r2SCAN meta-GGA predicts that an In atom (bonded to 5 O and 1 H; to 5 O without the defect; 2.28 Å from the defect) at interstitial H (charge -1; as H on metal; nearest metals In at 1.9 Å, In at 2.0 Å, In at 2.3 Å, Ga at 3.2 Å and In at 3.3 Å) in amorphous In-Ga oxide (In:Ga = 2:1) (remark: not checked against measurements; a learned potential made the glass; usually not the lowest form at this charge; without the cell's charged background, about 0.2 eV higher per unit of positive charge; with the core hole its sign may differ) has an In 1s BE shift (initial state only) vs. mean In BE of the defect-free film of 0.00 eV and a defect-induced initial-state shift in the In 1s binding energy of the same atom of -0.08 eV.